Computed values

| Formula | Symmetry | System | Theory | Remark | Result |
|---|---|---|---|---|---|
| Si–Si bond cleavage in the silicon cluster model SiH3-SiH3 by OH⁻ in aqueous solution | - | no extra explicit H2O, [etchant] = 1 M, associative mechanism | DLPNO-CCSD(T)/CBS//B3LYP-D4 plus ωB97M-V/SMD solvation | this method missed its lab check; the vibrations don't confirm a saddle; with so few waters the barrier may be far off | Gibbs energy barrier at 25 °C (largest rise from the reactants or any minimum reached first) 31.5 kJ/mol; log10 of the Eyring rate per bond in s⁻¹ (25 °C, 1 mol/L of etchant) 7.3 |
| gas-phase abstraction Ru(cod)(CO)3 + CH3 → Ru(cyclo[CH2CH2CHCHCH2CHCHCH])(CO)3 + CH4 | - | cod: 1,5-cyclooctadiene | ωB97X-D3(BJ) | - | C-H distance (reacting bond in the first reactant) 1.10 Å; C-H Mayer bond order (reacting bond in the first reactant) 0.94; Hirshfeld charge on the Ru in the first reactant 0.27 e; Hirshfeld charge on the C at the reaction site in the first reactant -0.07 e |
| gallium arsenide (GaAs) | - | Si incorporated on the As sublattice complexed with a Li interstitial defect (Si(As)–Li(i)), charge 0, C3v symmetry, local vibrational mode: the highest of 4, shared by the defect's Si and Li | DFT (r2SCAN) | - | harmonic wavenumber 451 cm-1; harmonic wavenumber (64-site cell, one k-point) 458 cm-1; harmonic wavenumber (⁶Li in place of ⁷Li at the defect's Li) 466 cm-1; harmonic wavenumber (³⁰Si in place of ²⁸Si at the defect's Si) 443 cm-1 |
| α-quartz SiO2 | P3221 | K interstitial defect (K(i)), charge 0, spin 1/2, about C1 symmetry, nucleus: O with 2 Si at 1.58 to 1.68 Å, 1.68 Å from the atom with the most spin | r²SCAN on HSE06 geometries | this charge is never the stable one | quadrupole coupling eQVzz/h of ¹⁷O -4.13 MHz; net spin on the atom (in its Voronoi cell) 0.104 electrons |
| cubic diamond (Fd-3m) with 3.12% substitution of C by In (dopant density 5.5×10²¹ cm⁻³) | - | periodic doping, neutral charge state, lattice vectors held at pristine r2SCAN values, -43m symmetry at the dopant | DFT (r2SCAN) | not checked against measurements; the moment in the relaxation may come from a coarse k-mesh | magnetic moment per dopant 0.82 μB |
| pristine Ru(0001) | - | band of the C-C stretch of CH bonded to two C and Ru (mixed with the bend of CH bonded to two C and two Ru; the 4th highest in wavenumber of 4 such; one mode per cell) at the reacting site after the step RuCp2 → C10H9Ru* + H* (RuCp2 dissociates at a C-H bond of a ring), supercell cross-section 1.0 nm² | r²SCAN+rVV10 | not checked against measurements; the product may have lower forms | infrared intensity (per cell, field normal to the surface) 1.3 km/mol |
| diffusion of the pair of substitutional Al and a vacancy on Si sites along the Σ5 (310)[001] symmetric tilt grain boundary in fluorite NiSi2 | - | - | DFT (PBEsol) | not checked against measurements; a lower path may exist | migration barrier (along [001]) 1.32 eV; migration barrier (along [1-30]) 1.55 eV; migration barrier in the easiest direction minus the bulk's 0.01 eV; migration barrier in the easiest direction minus the bulk's, plus the segregation energy 0.35 eV |
| hexagonal GeO2 | - | H interstitial defect complexed with a H interstitial defect (H(i)–H(i)), charge 0, C2 symmetry, atom: the other of the defect's two H, with 1 H as neighbours | DFT (r2SCAN) | - | single-atom (Einstein) wavenumber (stiffest axis, with all other atoms held) 3166 cm-1; single-atom (Einstein) wavenumber (middle axis, with all other atoms held) 735 cm-1; single-atom (Einstein) wavenumber (softest axis, with all other atoms held) 528 cm-1 |
| gaseous VH(NHMe)3 | - | name: hydridotris(methylamido)vanadium | G0W0@ωB97X-D3(BJ)//ωB97X-D3(BJ) | not checked against measurements | binding energy of occupied level 7 (counted from the highest, with levels of like energy grouped) 9.9 eV; binding energy of occupied level 8 (counted from the highest, with levels of like energy grouped) 11.8 eV; binding energy of occupied level 9 (counted from the highest, with levels of like energy grouped) 12.1 eV; binding energy of occupied level 10 (counted from the highest, with levels of like energy grouped) 14.0 eV; binding energy of occupied level 11 (counted from the highest, with levels of like energy grouped) 14.4 eV; binding energy of occupied level 12 (counted from the highest, with levels of like energy grouped) 14.6 eV |
| aluminum nitride (AlN) | - | O interstitial defect (O(i)), μ_tot(q = 0) = 0 μB, μ_tot(q = -1) = 1 μB | HSE06 + one-dimensional multiphonon theory | one charge is never the lowest (negative U); the carrier changes its orbital on the way; one vibration describes it poorly; other routes probably dominate; such values missed their lab check badly, and real capture can be far faster | direct multiphonon capture cross-section at 300 K (hole capture at charge -1) 2e-18 cm²; direct multiphonon capture cross-section at 150 K (hole capture at charge -1) 2.1e-18 cm²; direct multiphonon capture cross-section at 450 K (hole capture at charge -1) 3.3e-18 cm²; direct multiphonon capture coefficient at 300 K (hole capture at charge -1) 1.9e-11 cm³/s; activation energy of the capture cross-section near 300 K (hole capture at charge -1) 0.02 eV |
| reaction Mo(CH2CHCH2)Cp(CO)2* → Mo(CH2CHCH2)Cp(CO)* + CO* on Mo(110) precovered with 4.6 O per nm² | - | cell cross-section 1.75 nm^2 | harmonic transition-state theory on r²SCAN+rVV10//rev-vdW-DF2 | the same calculation in rev-vdW-DF2 missed its lab check on clean surfaces' barriers; may be too fast, as any rise to the separated fragments isn't counted | log10 of the forward rate constant in s⁻¹ (200 °C) 8.1; log10 of the forward rate constant in s⁻¹ (300 °C) 8.9; log10 of the forward rate constant in s⁻¹ (400 °C) 9.5 |
| aqueous reaction with reactants H2O2 and Si(OH)(NHSiH3)3 and products SiH3(NH2) and Si(OH)(OOH)(NHSiH3)2 | - | in pure water, 1 M undissociated molecules, continuum solvation only | LC-ωPBE-D3(BJ)/SMD//B3LYP-D4 | checked against only a few measurements | Gibbs energy of reaction at 25 °C -7.0 kJ/mol |
| rutile SnO2 | P42/mnm | Cd on Sn's site, charge +1, spin 3/2, about C1 symmetry, nucleus: Sn with 6 O at 1.99 to 2.11 Å, 2.11 Å from the atom with the most spin | hybrid DFT (HSE06) | - | net spin on the atom (in its Voronoi cell) -0.007 electrons; net s spin on the atom (in its PAW sphere) -0.004 electrons; net p spin on the atom (in its PAW sphere) -0.007 electrons; net d spin on the atom (in its PAW sphere) -0.003 electrons; net f spin on the atom (in its PAW sphere) 0.001 electrons |
| 6-layer WSe2 in AbA BcB CaC BcB AbA BcB stacking | - | stacking listed bottom to top, anions in uppercase | rev-vdW-DF2 | not checked against measurements | mean electrostatic potential at layer 2's atoms minus layer 1's (from the bottom) -42.8 mV; mean electrostatic potential at layer 3's atoms minus layer 2's (from the bottom) -51.6 mV; mean electrostatic potential at layer 4's atoms minus layer 3's (from the bottom) 51.6 mV; mean electrostatic potential at layer 5's atoms minus layer 4's (from the bottom) 52.2 mV; mean electrostatic potential at layer 6's atoms minus layer 5's (from the bottom) -61.0 mV |
| reactant-side complex (gas-phase ligand exchange, SiBr(CH3)3 + Al(CH3)3 → Si(CH3)4 + Al(CH3)2Br) | - | total electron spin 0 | r²SCAN-D4//ωB97X-D3(BJ) | not checked against measurements | enthalpy at 298 K relative to the separated reactants -34.8 kJ/mol |
| SiC | F-43m | P_C at the Si-core Lomer edge dislocation, Burgers vector 1/2⟨110⟩, line along ⟨110⟩, glide plane (001), core structure: 5/7 ring, one defect per 12.3 Å of line | HSE06 on r²SCAN geometries | the same calculation in r2SCAN missed its lab check in Si; the crystal between the cell's cores is strongly sheared | binding energy to the dislocation (positive if they attract, charge +1) 3.17 eV |